Calculations on Co₅Ga₆Ni in Cmmm with DFT (PBEsol) yield a mean density of states in a window of roughly ±0.4 eV centred on EF of 0.575 states/eV per atom, a degree of spin polarisation around EF of 12.48 %, a Voigt–Reuss–Hill shear modulus of 54.89 GPa, a Young's modulus (Voigt–Reuss–Hill average) of 150.4 GPa, a highest spin magnetic moment among all atomic sites of 0.379 μ_B and a VRH Poisson's ratio of 0.370.

Calculations on Ba₂O₄V in Fmmm with v2-sregTM yield a mean density of states in a window of roughly ±0.4 eV centred on EF of 0.281 states/eV per atom and a degree of spin polarisation around EF of 87.92 %.

Calculations on a neutral Au vacancy (12-fold site) in MgAu6 in P4/mmm (28-atom cell) with vdW-DF-cx yield a mean density of states in a window of roughly ±0.4 eV centred on EF of 0.278 states/eV per atom.

Calculations on neutral Pd_Al in Al₃Hf₂Pd in P6₃/mmc (36 atoms per supercell) with HSE06 hybrid DFT yield a mean density of states in a window of roughly ±0.4 eV centred on EF of 0.606 states/eV per atom.

With HSE06 hybrid DFT, we obtain for AlC₃Ta₄ in P6₃/mmc a mean density of states in a window of roughly ±0.4 eV centred on EF of 0.261 states/eV per atom.

With r2SCAN meta-GGA, we obtain for Ru₃S₂Sn₂ in R3̄m a mean density of states in a window of roughly ±0.4 eV centred on EF of 0.935 states/eV per atom.

Calculations on Al₃Ga₃Y₂ in Pmmm with r2SCAN meta-GGA yield a mean density of states in a window of roughly ±0.4 eV centred on EF of 0.329 states/eV per atom.

With SOGGA, we obtain for neutral V_Sr (site 2 of 2) in As₄Cu₄Sr₃ in P3̄m1 (33 atoms per supercell) a mean density of states in a window of roughly ±0.4 eV centred on EF of 0.411 states/eV per atom.

Calculations on neutral V_Mg in Al₂Au₄CuMg in R3̄m (32 atoms per supercell) with HSE06 hybrid DFT yield a mean density of states in a window of roughly ±0.4 eV centred on EF of 0.242 states/eV per atom.

Calculations on neutral V_Pt (site 2 of 4) in HfPt₄Se₉Te in P3m1 (45 atoms per supercell) with r²SCAN+D3(BJ) yield a mean density of states in a window of roughly ±0.4 eV centred on EF of 0.276 states/eV per atom.

Calculations on Co_Ni in B20 nickel monosilicide in P2₁3 (Co doping level: 6.25%) with MVS yield a mean density of states in a window of roughly ±0.4 eV centred on EF of 0.308 states/eV per atom.

With HSE12s+SOC, we obtain for neutral V_N (site 3 of 4) in Al₆N₄PSb in Cm (24 atoms per supercell) a mean density of states in a window of roughly ±0.4 eV centred on EF of 0.100 states/eV per atom.

Calculations on AgAuSr in Pnma with HSE06 hybrid DFT yield a mean density of states in a window of roughly ±0.4 eV centred on EF of 0.294 states/eV per atom.

Calculations on neutral V_O (next to 1 Fe and 1 Ti) in Fe₂O₉Sr₃Ti in P3̄m1 (45 atoms per supercell) with r2SCAN meta-GGA yield a mean density of states in a window of roughly ±0.4 eV centred on EF of 0.130 states/eV per atom, a net magnetic moment of the simulation cell (spin only) of 25.92 μ_B and a highest spin magnetic moment among all atomic sites of 3.719 μ_B.

With r2SCAN meta-GGA, we obtain for In_Mg in BaGaMg in P4/nmm (1 in every 8 substituted) a mean density of states in a window of roughly ±0.4 eV centred on EF of 0.615 states/eV per atom.

Calculations on As_Au in A15 AuV₃ (1 in every 8 substituted) with DFT (PBEsol) yield a mean density of states in a window of roughly ±0.4 eV centred on EF of 1.285 states/eV per atom.